| compound | case | method | remark | result |
|---|---|---|---|---|
| silicon vacancy near the interface between SiO2 and Si0.75Ge0.25(001) strained to the Si lattice | distance into Si0.75Ge0.25 from interface 1: 0.9 Å, first coordination shell of 2 O and 2 Si | TASK | one site in one model; one charge is only metastable; the defect moves or rebonds away from this site; includes a wider rearrangement of the stack; its rebonding leaves an atom further out short of a bond; the same calculation in HSE06 missed its lab check | (-1/-2) charge transition level above the VBM of Si0.75Ge0.25 1.21 eV |
| germanium interstitial (Ge_i) in the vicinity of the interface between HfO2/SiO2 and Si0.75Ge0.25(001) coherently strained to silicon | 7.0 Å into the Si0.75Ge0.25 from interface 4, the lower (001) face of Si0.75Ge0.25 against SiO2, bonded to 2 Ge + 4 Si at charge +2, bonded to 3 Si at charge -2 | HSE06 | one site in one model; a metastable level; this method missed its lab check | (+2/+1) charge transition level above the VBM of Si0.75Ge0.25 0.57 eV; (+2/+1) charge transition level below the CBM of Si0.75Ge0.25 0.35 eV; defect level (+2/+1) above EV of a-HfO2 4.04 eV; depth of the (+2/+1) defect level below the conduction band edge of amorphous HfO2 1.51 eV; defect level (+2/+1) above EV of a-SiO2 4.61 eV; depth of the (+2/+1) defect level below the conduction band edge of amorphous SiO2 2.86 eV |